First-principles data

At the PBEsol level, MgAg2MnO4 (P2/m, No. 10) (remark: without LO-TO splitting) shows a top zone-centre optical mode of 646 1/cm.
At the SevenNet-0 (machine-learned potential) level, V2MnIr9 (P4/mmm, No. 123) (remark: not the ground state; without LO-TO splitting) shows a top zone-centre optical mode of 240 1/cm.
According to SevenNet-l3i5 (machine-learned potential), YTiF6 (Fm-3m, No. 225) (remark: without LO-TO splitting) has a top zone-centre optical mode of 621 1/cm.
According to SevenNet-l3i5 (machine-learned potential), CuNb (Pm-3m) (on the lattice of CuHf) (remark: without LO-TO splitting) has a top zone-centre optical mode of 124 1/cm.